Computed values

HSE predicts that Mn on the Cd site (Mn$_{Cd}$) in wurtzite cadmium sulfide (with the pure elements as reservoirs) (remark: a hybrid suits this metal reservoir poorly; not checked against measurements) has a formation energy (E$_F$ = E$_g$/2) of -1.38 eV, a stable charge state q at midgap E$_F$ of 0.00 e and a defect formation energy at the valence band maximum (q = 0) of -1.38 eV.

r²SCAN gives an O atom (bonded to 3 In and 1 Zn; 3.39 Å from the defect) at interstitial H (charge -1; as H on metal; nearest metals Zn at 1.6 Å, In at 2.0 Å, In at 2.7 Å, Ga at 3.1 Å and In at 3.4 Å) in amorphous InGaZnO_x (In/Ga/Zn molar ratio 3/1/1) (remark: not checked against measurements; a learned potential made the glass; usually not the lowest form at this charge; without the cell's charged background, about 0.2 eV higher per unit of positive charge; with the core hole its sign may differ) an initial-state contribution to the O 1s binding energy shift from the average over O atoms in the defect-free film of 0.64 eV and an initial-state O 1s core-level binding energy shift relative to the same atom in the defect-free structure of 0.11 eV.

r²SCAN predicts that Si on the Al site (Si$_{Al}$) in rhombohedral lanthanum aluminate [R$\bar{3}$c] (charge +1, S6 symmetry, atom: the defect's Si, with 6 O as neighbours) has an on-site IFC along the stiffest principal axis (rest of the lattice fixed) of 24.5 eV/Å², a self-force constant along the middle principal axis with the rest of the lattice frozen of 24.4 eV/Å² and an on-site IFC (softest axis, other atoms fixed) of 24.2 eV/Å².

HSE gives a regular near-interface Si-Si bond in SiO$_2$/Si(001) after F addition (model 2) (1.9 Å into the Si from interface 1) (remark: one site in one model; a metastable level; the passivant doesn't stay bonded at the defect; the defect moves or rebonds away from this site; its rebonding leaves an atom further out short of a bond; this method missed its lab check) an ε(0/-1) − E$_{VBM}$, Si of 0.84 eV.

LC-ωPBE-D3(BJ)/SMD//B3LYP-D4 predicts that oxidation of Si(SiH$_3$)F$_2$-H at its Si-H bond by H$_2$O$_2$ with added HF in aqueous solution (cluster model of Si) (3 further explicit waters, etchant at 1 mol/L, its parts already together, multistep oxidation) (remark: this method missed its lab check; the change with temperature is unreliable) has a log10(k$_{Eyring}$/s⁻¹) per bond at 80 °C with 1 mol/L pre-associated etchant of -2.8.

harmonic transition-state theory on RPBE//rev-vdW-DF2 predicts that the reaction Ru(C2H5)Cp(CO)2* → RuCp(CO)2* + C2H5* on Ru(10-15) (remark: an adsorbate's ring lies on the surface, and has nearly left its metal) has a base-10 logarithm of the per-site reverse rate constant in s⁻¹ at 300 °C and unit coverages of -14.2.

PBEsol ΔSCF on r²SCAN+rVV10 geometries gives a surface Ni atom (bonded to 4 Si, and to O of the adsorbate; 0.2 Å above the adsorbate-free surface's top heavy atom) beside intact adsorbed Ti(OiPr)4 on bare NiSi(010), in the setting Pnma, whose b is the shortest axis (coverage 0.44 per nm²) (remark: its lab check passed, but had no case like this; the thin slab distorts; the surface is metastable, as it has a lower form; partly dissociated, with a bond stretched by over 18%) a Ni 2p3/2 CLS relative to the substrate component of -0.70 eV.

r²SCAN+rVV10 gives the etch step (*O)2(*SiCl)SiCl + Cl(g) → (*O)(*SiCl)SiCl2 + *O• (Cl• breaking the Si-O back bond, from the Si side; O inserted in two of its back bonds) on Si(100)-(2×1), with one Cl on each dimer atom (1.18 nm² cell) (remark: other bonds change too; without the halogen atom's spin-orbit coupling) a zero-point contribution to the reaction energy, referenced to the separated reactants and taken to the product of 0.02 eV.

HSE gives the Cl–Ga complex (Cl$_{O}$–Ga$_{Al}$) in corundum (alumina) (in its lowest form at each charge) (remark: not checked against measurements) a charge-state transition level (+/2+) referenced to the VBM of 0.03 eV, a d(E$_T$ − E$_V$)/dp, +2/+1 level of -16 meV/GPa and a pressure coefficient of E$_C$ − ε(+2/+1) of 68 meV/GPa.

HISS predicts that In on Si's site with added H near the interface of HfO2 on Si(001) (3.0 Å into the Si from interface 1, the upper (001) face of Si against HfO2) (remark: one site in one model; shallow levels aren't counted; its depth differs with its charge) has a charge state stable for all Fermi levels in the Si band gap of 1 e.

DFT-LDA predicts that Sc/Nb-substituted BaTiO$_3$ in the perovskite structure (1 Ti-site Sc and 1 Ti-site Nb per 8 f.u.) (lowest arrangement found, stress-free, space group Cm) (remark: not checked against measurements) has a computed energy gap of 1.9 eV.

r²SCAN-D4/SMD//B3LYP-D4 predicts that the Ga–As oxidation reaction between HO$_2$⁻ and the Ga(OH)$_2$(H$_2$O)–AsH$_2$ molecular cluster model of GaAs in aqueous solution (3 further explicit waters, etchant at 1 mol/L, an alternative to the lowest path found, multistep oxidation) (remark: this method missed its lab check; the metal has fewer neighbors than in many solids, so may react far more easily than its film; the metal may hold too few waters; ωB97M-V's barriers on metals are below measured ones) has a Gibbs energy of activation at 25 °C taken as the largest increase from the reactants or any preceding minimum of 55.9 kJ mol⁻¹.